- monoclinic PtSSe (P2_1/m, No. 11), free-standing 2D crystal, 2L: PBE+D3(BJ) cleavage energy 0.64 J/m²
- rhombohedral SnSb2Te4 (R-3m, No. 166), free-standing 2D crystal, 1-layer: rev-vdW-DF2 cleavage energy 0.35 J/m²
- orthorhombic copper aluminum selenide CuAlSe2 (Amm2, No. 38), free-standing 2D crystal, 3L: rev-vdW-DF2 cleavage energy 0.35 J/m²
- orthorhombic lead selenide PbSe (Cmcm, No. 63), free-standing 2D crystal, 3L: rev-vdW-DF2 cleavage energy 0.44 J/m²
- rhombohedral WSTe (R3m, No. 160), free-standing 2D crystal, 1-layer: PET-MAD-S 1.6+D3(BJ) (machine-learned potential) cleavage energy 0.50 J/m²
- brucite (MgH2O2), free-standing 2D crystal, 2L: PBEsol+D3 cleavage energy 1.12 J/m²
- monoclinic SnHfS2Se2 (Pm, No. 6), free-standing 2D crystal, 3L: PBE+D3(BJ) cleavage energy 0.37 J/m²
- monoclinic Zr2SSe3 (Cm, No. 8), free-standing 2D crystal, 1-layer: MACE-MPA-0+D3(BJ) (machine-learned potential) cleavage energy 0.43 J/m²